Calculations on Clᵢ in diamond cubic Si (#227) (charge 0, spin 1/2, about C2 symmetry, nucleus: Cl with 2 Si at 2.17 Å, part of the defect, 2.17 Å from the atom with the most spin) with HSE06 (remark: the cell is far too small for this state; sensitive to the k-mesh) yield a ³⁵Cl NQCC of -34.6 MHz, an EFG asymmetry parameter η of 0.59, an atomic spin population (Voronoi partitioning) of 0.006 electrons, a net s-electron spin within the atom's projector augmented-wave sphere of 0.005 electrons and a Np↑ − Np↓ in the atom's PAW sphere of -0.005 electrons.
Calculations on substitutional Cl on the C site paired with substitutional vanadium on the Si site in 4H-SiC (#186) (4H polytype, charge -1, spin 3/2, on the hexagonal site of C and the hexagonal site of Si, about Cs symmetry, nucleus: Cl with 2 Si at 2.19 to 2.20 Å and 1 V at 2.34 Å, part of the defect, 2.34 Å from the atom with the most spin) with PBEsol on HSE06 geometries (remark: the sign means little, as η is near 1) yield a ³⁵Cl NQCC of 18.7 MHz.
With r2SCAN on HSE06 geometries, we obtain for the (Cl_O + Ta_Zr) complex in m-ZrO₂ (charge +1, spin 1/2, on the O site with 3 Zr at a mean 2.09 Å, about C1 symmetry, nucleus: Cl with 1 Ta at 2.37 Å, 2 Zr at 2.45 to 2.61 Å and 3 O at 2.63 to 2.71 Å, part of the defect, 2.37 Å from the atom with the most spin) a ³⁵Cl NQCC of -13.0 MHz and an atomic spin population (Voronoi partitioning) of 0.027 electrons.
With PBEsol on HSE06 geometries, we obtain for the (Cl_O + Zn_Ga) complex in β-Ga₂O₃ (#12) (charge +1, spin 1/2, on the Ga site with 4 O at a mean 1.84 Å and the O site with 3 Ga at a mean 1.91 Å, about C1 symmetry, nucleus: Cl with 1 Zn at 2.31 Å and 2 Ga at 2.35 to 2.37 Å, part of the defect, 3.18 Å from the atom with the most spin) a ³⁵Cl NQCC of 13.9 MHz and an atomic spin population (Voronoi partitioning) of 0.005 electrons.